Simulation summary

compound, symmetry, system, method, remark, result
silver tetraiodomercurate(II), "P-42m, #111", hole trapped by its own lattice distortion, r²SCAN+rVV10, no self-trapped carrier was found, self-trapping energy 0.00 eV
SrCa3Hf4O12, "Pm, #6", electron self-trapping, r²SCAN, no self-trapped carrier was found, self-trapping energy 0.00 eV
C8H14ClGaN6S2, "P-1, #2", electron self-trapping, r²SCAN+rVV10, the carrier may be free, self-trapping energy 0.16 eV; Ec − Et 0.47 eV; structural distortion energy ΔE_dist 0.31 eV
thulium oxyiodide, "P4/nmm, #129", hole trapped by its own lattice distortion, r²SCAN+rVV10, -, self-trapping energy 0.25 eV; energy level above the valence band maximum 0.83 eV; structural distortion energy ΔE_dist 0.58 eV
alpha-NaFeO2-type SrHfN2, R-3m, self-trapped electron, r²SCAN, no self-trapped carrier was found, self-trapping energy 0.00 eV
Li3Zn2SbO6, "C2/m, #12", electron self-trapping, r²SCAN, -, self-trapping energy 0.17 eV; Ec − Et 1.82 eV; structural distortion energy ΔE_dist 1.65 eV; hopping barrier 0.17 eV
thorium(IV) chloride, "I41/amd, #141", hole trapped by its own lattice distortion, r²SCAN+rVV10, -, self-trapping energy 0.72 eV; energy level above the valence band maximum 2.34 eV; structural distortion energy ΔE_dist 1.62 eV
stannite copper zinc tin sulfide, -, electron self-trapping, r²SCAN, no self-trapped carrier was found, self-trapping energy 0.00 eV
SrIn2Se4, "Fddd, #70", electron self-trapping, r²SCAN+rVV10, no self-trapped carrier was found, self-trapping energy 0.00 eV
AgCd2GaSe4, "I-42m, #121", electron self-trapping, r²SCAN+rVV10, no self-trapped carrier was found, self-trapping energy 0.00 eV
K3P6N11, P4132, self-trapped hole, r²SCAN, -, self-trapping energy 0.32 eV; energy level above the valence band maximum 1.12 eV; structural distortion energy ΔE_dist 0.80 eV; hopping barrier 0.09 eV
PX-phase lead titanium oxide, -, electron self-trapping, r²SCAN, no self-trapped carrier was found, self-trapping energy 0.00 eV
MgCd3O4, "P-43m, #215", hole trapped by its own lattice distortion, r²SCAN, -, self-trapping energy 0.08 eV; energy level above the valence band maximum 0.46 eV; structural distortion energy ΔE_dist 0.38 eV
MgSnP2, "I-42d, #122", hole trapped by its own lattice distortion, r²SCAN, no self-trapped carrier was found, self-trapping energy 0.00 eV
CdIn2GeAs4, "I-42m, #121", electron self-trapping, r²SCAN+rVV10, no self-trapped carrier was found, self-trapping energy 0.00 eV
MgPSeS2, "C2/m, #12", electron self-trapping, r²SCAN+rVV10, -, self-trapping energy 0.42 eV; Ec − Et 1.38 eV; structural distortion energy ΔE_dist 0.96 eV; hopping barrier 0.42 eV
barium metaniobate, "Pbam, #55", electron self-trapping, r²SCAN, -, self-trapping energy 0.20 eV; Ec − Et 0.98 eV; structural distortion energy ΔE_dist 0.78 eV
K2(OH)Br, P21/m, self-trapped hole, r²SCAN, -, self-trapping energy 0.96 eV; energy level above the valence band maximum 2.20 eV; structural distortion energy ΔE_dist 1.24 eV; hopping barrier 0.29 eV
Ba3Sb2S7, "C2/c, #15", electron self-trapping, r²SCAN+rVV10, -, self-trapping energy 0.64 eV
Ag2CdSiSe2S2, "C2, #5", hole trapped by its own lattice distortion, r²SCAN, no self-trapped carrier was found, self-trapping energy 0.00 eV
Li4UO5, "I4/m, #87", electron self-trapping, r²SCAN, -, self-trapping energy 0.80 eV; Ec − Et 1.62 eV; structural distortion energy ΔE_dist 0.82 eV; hopping barrier 0.28 eV
ZrO2, Pca21, self-trapped electron, r²SCAN, -, self-trapping energy 0.28 eV; Ec − Et 0.97 eV; structural distortion energy ΔE_dist 0.69 eV; hopping barrier 0.06 eV
Ti3W(PO4)6, "R3, #146", electron self-trapping, r²SCAN, -, self-trapping energy 0.80 eV; Ec − Et 1.64 eV; structural distortion energy ΔE_dist 0.84 eV
HgCd3Te4, "I-42m, #121", hole trapped by its own lattice distortion, r²SCAN+rVV10, no self-trapped carrier was found, self-trapping energy 0.00 eV